rev-vdW-DF2 run on SiO2(101) (α-cristobalite, 4.9 single silanols/nm²), band of the Hf-O stretch of OH bonded to Hf (mixed with the bend of OH bonded to Hf; the higher in wavenumber of 2 such; one mode per cell) at the reacting site before the step Hf-O-H* + ZrCl4 → Hf-O-ZrCl3* + HCl (earlier: HfCl4 binds at O-H and loses Cl as HCl, then H2O replaces the grafted group's Cl with OH, releasing HCl (three times)), slab model with a cell area of 1.6 nm² (remark: not checked against measurements; less sure, as it couples to atoms that were held) finished: per-cell infrared absorption intensity for light polarized normal to the surface = 0.7 km/mol
rev-vdW-DF2 run on otherwise H-terminated Si(001)-2×1, band of the rock of SiH3 bonded to Si (2 modes per cell) at the reacting site after the step Si2H6(g) → SiH3* + SiH3* (at the two atoms of one dimer (bare Si and bare C)), slab model with a cell area of 2.4 nm² (remark: not checked against measurements; the product may have lower forms) finished: per-cell infrared absorption intensity for light polarized normal to the surface = 0.0 km/mol
DFT (PBEsol) run on β-Si3N4(0001) with 6.0 NH2/nm² and 6.0 NH/nm², band of the skeletal bend at CH bonded to two C and Ru (mixed with the antisymmetric Ru-C stretch of CH bonded to two C and Ru; one mode per cell) at the reacting site after the step N-H* + Ru(EtCp)(dmpd) → N-Ru(EtCp)* + Hdmpd (dmpd = 2,4-dimethylpentadienyl), slab model with a cell area of 1.5 nm² (remark: not checked against measurements; the product may have lower forms; rough, from few k-points) finished: infrared band strength per cell, summed over the two in-plane axes = 7.2 km/mol
rev-vdW-DF2 run on uncovered (0001) face of ruthenium, band of the bend of CH bonded to two C, Pt and Ru (mixed with the C-C stretch of CH bonded to two C, Pt and Ru; the 5th highest in wavenumber of 8 such; 2 modes per cell) at the reacting site after the step Pt(MeCp)Me3 → C9H15Pt* + H* (Pt(MeCp)Me3 dissociates at a C-H bond of the ring's methyl), slab model with a cell area of 1.0 nm² (remark: not checked against measurements; the product may have lower forms) finished: per-cell infrared absorption intensity for light polarized normal to the surface = 2.6 km/mol
DFT (PBEsol) run on amorphous InGaZnO4 with 6.9 OH/nm², band of the bend of OH bonded to Ga and W (the highest in wavenumber of 3 such; 2 modes per cell) at the reacting site after the step O-WF5* + H2O → O-WF4(OH)* + HF (earlier: WF6 binds at O-H and loses F as HF), slab model with a cell area of 1.2 nm² (remark: not checked against measurements; one small patch, and a learned potential made the glass; the product may have lower forms) finished: per-cell infrared absorption intensity for light polarized normal to the surface = 31 km/mol